Computed values

1. N dangling bond (backed by two Si) with S in place of the N near the interface of Si3N4 on the polar faces of GaN, interface 1, GaN (0001) (Ga face)/amorphous Si3N4, d = 5.4 Å into the Si3N4: HSE06 (remark: one site in one model; not checked against measurements) passivation reaction energy (negative if exothermic) exchanging atoms with orthorhombic S8 and N2 molecules (Fermi level at mid-gap of GaN) -0.71 eV